DFT results

Calculations on an O atom (bonded to 1 Ga and 3 Zn; 3.05 Å from the defect) at interstitial H (charge -1; as H on metal; nearest metals Ga at 1.6 Å, In at 2.4 Å, Zn at 2.9 Å, Ga at 2.9 Å and Ga at 3.0 Å) in amorphous mixed oxide of indium, gallium and zinc in the atomic proportions 1:3:6 with DFT-r2SCAN (remark: such values missed their lab check; a learned potential made the glass; usually not the lowest form at this charge) yield a ¹⁷O C_Q of -2.32 MHz and an EFG asymmetry parameter η of 0.80.
With DFT-PBEsol, we obtain for the band of the bend of NH bonded to Mo and N (the lower in wavenumber of 2 such; one mode per cell) at the reacting site after the step N-MoF5* + N2H4 → N-MoF4(NHNH2)* + HF (earlier: MoF6 binds at N-H and loses F as HF; one surface proton had also moved) on β-Si3N4(0001) with 6.0 NH2 and 6.0 NH per nm² (1.5 nm² cell) (remark: such values missed their lab check in r2SCAN+rVV10; the product may have lower forms; less sure, as it couples to atoms that were held) a harmonic wavenumber of 678 cm^-1.